{"compound": "diamond cubic silicon", "system": "S_Si-B_Si complex, charge 0, spin 1/2, about C3v symmetry, nucleus: Si with 1 S at 2.33 Å and 3 Si at 2.34 to 2.37 Å, 4.37 Å from the atom with the most spin, mean of 3 alike", "method": "r2SCAN on HSE06 geometries", "remark": "probably depends on the cell's size", "atomic spin population (Voronoi partitioning) [electrons]": 0.046}